DFT results

BaPtTeO₆ (space group P312)
functional: DFT-r2SCAN
lattice thermal conductivity in its best direction at 300 K by the Boltzmann equation in r2SCAN: 10.46 W/(m K)

aluminum monoselenide (AlSe) (space group P6₃/mmc), temperature: 300, grain: 20
functional: r2SCAN+rVV10
lattice thermal conductivity in its best direction at 300 K by the Boltzmann equation in r2SCAN: 34.82 W/(m K)
mean lattice thermal conductivity with one isotope of each element at 300 K by the Boltzmann equation in r2SCAN: 27.39 W/(m K)
share of the heat-carrying phonons' scattering that is by four-phonon collisions at 300 K by the Boltzmann equation in r2SCAN: 11.4 %
free path beyond which half of the heat is carried at 300 K by the Boltzmann equation in r2SCAN: 98.5 nm
lattice thermal conductivity along a at 300 K by the Boltzmann equation in r2SCAN: 34.82 W/(m K)
lattice thermal conductivity along b at 300 K by the Boltzmann equation in r2SCAN: 34.82 W/(m K)

ordered Mg₀.₇₅Zn₀.₂₅O (space group Cm)
functional: DFT-r2SCAN
lattice thermal conductivity in its best direction at 300 K by the Boltzmann equation in r2SCAN: 41.40 W/(m K)

MgZn₂Se₃ (space group Cc)
functional: DFT-r2SCAN
lattice thermal conductivity in its best direction at 300 K by the Boltzmann equation in r2SCAN: 12.26 W/(m K)

lanthanum tungsten nitride (LaWN₃) (space group R3c)
functional: r2SCAN+rVV10
lattice thermal conductivity in its best direction at 300 K by the Boltzmann equation in r2SCAN: 7.73 W/(m K)

ordered Mg₀.₇₅Zn₀.₂₅S (space group I4̄2m)
functional: DFT-r2SCAN
lattice thermal conductivity in its best direction at 300 K by the Boltzmann equation in r2SCAN: 16.63 W/(m K)

CaAl₂As₂ (space group R3̄m)
functional: DFT-r2SCAN
lattice thermal conductivity in its best direction at 300 K by the Boltzmann equation in r2SCAN: 14.77 W/(m K)

iron diboride (FeB₂) (space group Pnma)
functional: DFT-r2SCAN
lattice thermal conductivity in its best direction at 300 K by the Boltzmann equation in r2SCAN: 57.00 W/(m K)
rise in the lattice thermal conductivity in r2SCAN at 300 K with one isotope of each element: 5.24 %

LaGaSe₂ (space group Pm)
functional: r2SCAN+rVV10
lattice thermal conductivity in its best direction at 300 K by the Boltzmann equation in r2SCAN: 4.00 W/(m K)

MgBe2Te3 (space group Cc)
functional: DFT-r2SCAN
lattice thermal conductivity in its best direction at 300 K by the Boltzmann equation in r2SCAN: 15.81 W/(m K)

Be₂Sn₂AsP₃ (space group C2)
functional: r2SCAN+rVV10
lattice thermal conductivity in its best direction at 300 K by the Boltzmann equation in r2SCAN: 30.43 W/(m K)

ZnGa₄As₄S (space group R3m)
functional: r2SCAN+rVV10
lattice thermal conductivity in its best direction at 300 K by the Boltzmann equation in r2SCAN: 24.66 W/(m K)

barium metasilicate (BaSiO₃) (space group R3̄m)
functional: DFT-r2SCAN
lattice thermal conductivity in its best direction at 300 K by the Boltzmann equation in r2SCAN: 5.80 W/(m K)

Lu₆WO₁₂ (space group R3̄), temperature: 300
functional: DFT-r2SCAN
lattice thermal conductivity in its best direction at 300 K by the Boltzmann equation in r2SCAN: 4.85 W/(m K)
mean lattice thermal conductivity with one isotope of each element at 300 K by the Boltzmann equation in r2SCAN: 4.23 W/(m K)
share of the heat-carrying phonons' scattering that is by four-phonon collisions at 300 K by the Boltzmann equation in r2SCAN: 13.4 %
free path beyond which half of the heat is carried at 300 K by the Boltzmann equation in r2SCAN: 53.6 nm
lattice thermal conductivity along a at 300 K by the Boltzmann equation in r2SCAN: 3.92 W/(m K)
lattice thermal conductivity along b at 300 K by the Boltzmann equation in r2SCAN: 3.92 W/(m K)

TeSe₂ (space group C2)
functional: r2SCAN+rVV10
lattice thermal conductivity in its best direction at 300 K by the Boltzmann equation in r2SCAN: 3.66 W/(m K)

titanium orthosilicate (TiSiO₄) (space group I4₁/amd)
functional: DFT-r2SCAN
lattice thermal conductivity in its best direction at 300 K by the Boltzmann equation in r2SCAN: 9.44 W/(m K)

cubic aluminum arsenide
functional: DFT-r2SCAN
lattice thermal conductivity in its best direction at 300 K by the Boltzmann equation in r2SCAN: 101.82 W/(m K)

Ba₂ZnN₂ (space group I4/mmm)
functional: DFT-r2SCAN
lattice thermal conductivity in its best direction at 300 K by the Boltzmann equation in r2SCAN: 3.24 W/(m K)

zinc-blende cadmium sulphide, temperature: 300
functional: r2SCAN+rVV10
lattice thermal conductivity in its best direction at 300 K by the Boltzmann equation in r2SCAN: 12.70 W/(m K)
mean lattice thermal conductivity with one isotope of each element at 300 K by the Boltzmann equation in r2SCAN: 13.36 W/(m K)
share of the heat-carrying phonons' scattering that is by four-phonon collisions at 300 K by the Boltzmann equation in r2SCAN: 35.3 %
free path beyond which half of the heat is carried at 300 K by the Boltzmann equation in r2SCAN: 133.2 nm
lattice thermal conductivity along a at 300 K by the Boltzmann equation in r2SCAN: 12.70 W/(m K)
lattice thermal conductivity along b at 300 K by the Boltzmann equation in r2SCAN: 12.70 W/(m K)
experimental value: CdS (greenockite, P63mc): thermal conductivity = 14 W/(m K) (in the basal plane)

Al₂SeO₆ (space group Pnnm)
functional: DFT-r2SCAN
lattice thermal conductivity in its best direction at 300 K by the Boltzmann equation in r2SCAN: 30.23 W/(m K)

Mg₂CdTe₃ (space group Imm2), temperature: 300
functional: r2SCAN+rVV10
lattice thermal conductivity in its best direction at 300 K by the Boltzmann equation in r2SCAN: 6.18 W/(m K)
mean lattice thermal conductivity with one isotope of each element at 300 K by the Boltzmann equation in r2SCAN: 5.51 W/(m K)
share of the heat-carrying phonons' scattering that is by four-phonon collisions at 300 K by the Boltzmann equation in r2SCAN: 19.5 %
free path beyond which half of the heat is carried at 300 K by the Boltzmann equation in r2SCAN: 145.6 nm
lattice thermal conductivity along a at 300 K by the Boltzmann equation in r2SCAN: 6.18 W/(m K)
lattice thermal conductivity along b at 300 K by the Boltzmann equation in r2SCAN: 4.89 W/(m K)

CdZn4Se5 (space group I-4m2)
functional: r2SCAN+rVV10
lattice thermal conductivity in its best direction at 300 K by the Boltzmann equation in r2SCAN: 8.13 W/(m K)

Mg₂SnGeN₄ (space group Pmn2₁)
functional: DFT-r2SCAN
lattice thermal conductivity in its best direction at 300 K by the Boltzmann equation in r2SCAN: 59.01 W/(m K)

Zn₃SeS₂ (space group Cc)
functional: DFT-r2SCAN
lattice thermal conductivity in its best direction at 300 K by the Boltzmann equation in r2SCAN: 19.39 W/(m K)

calcium metasilicate (CaSiO₃) (space group Imma)
functional: DFT-r2SCAN
lattice thermal conductivity in its best direction at 300 K by the Boltzmann equation in r2SCAN: 12.03 W/(m K)

Cu₂InGaO₄ (space group P3̄m1)
functional: DFT-r2SCAN
lattice thermal conductivity in its best direction at 300 K by the Boltzmann equation in r2SCAN: 21.44 W/(m K)
rise in the lattice thermal conductivity in r2SCAN at 300 K with one isotope of each element: 1.83 %

La₂CrO₆ (space group C2/c)
functional: DFT-r2SCAN
lattice thermal conductivity in its best direction at 300 K by the Boltzmann equation in r2SCAN: 2.62 W/(m K)

Ca₂Sn₃O₈ (space group C2/m)
functional: DFT-r2SCAN
lattice thermal conductivity in its best direction at 300 K by the Boltzmann equation in r2SCAN: 12.82 W/(m K)

chalcopyrite copper gallium telluride (space group I4̄2d)
functional: DFT-r2SCAN
lattice thermal conductivity in its best direction at 300 K by the Boltzmann equation in r2SCAN: 11.77 W/(m K)

ordered Mg₀.₈Zn₀.₂Se (space group R3m)
functional: r2SCAN+rVV10
lattice thermal conductivity in its best direction at 300 K by the Boltzmann equation in r2SCAN: 15.03 W/(m K)

Ag₂CdSnTe₃S (space group Cm)
functional: r2SCAN+rVV10
lattice thermal conductivity in its best direction at 300 K by the Boltzmann equation in r2SCAN: 0.78 W/(m K)

CaSnO3 (space group R-3)
functional: r2SCAN+rVV10
lattice thermal conductivity in its best direction at 300 K by the Boltzmann equation in r2SCAN: 14.61 W/(m K)